Simulation summary

With LAK, we obtain for a bismuth-on-zirconium substitution in trigonal HfZrN2 (space group P-3m1) (1-in-8 replacement) a density of states within about 0.4 eV of the Fermi level of 0.237 states/eV per atom. With LAK, we obtain for a zirconium-on-niobium substitution in orthorhombic TaNbN2 (space group Pmma) (1-in-8 replacement) a density of states within about 0.4 eV of the Fermi level of 0.195 states/eV per atom. Calculations on tetragonal Ni3Al2 (space group P4/mmm) with r2SCAN yield a density of states within about 0.4 eV of the Fermi level of 0.604 states/eV per atom, a spin polarisation near the Fermi level of -18.79 % and a largest spin moment on one atom of 0.471 μB. With PBEsol, we obtain for a neutral vacant tungsten site in tetragonal TiWPd2Si4 (space group P4/mmm) (32 atoms/cell) a density of states within about 0.4 eV of the Fermi level of 0.469 states/eV per atom.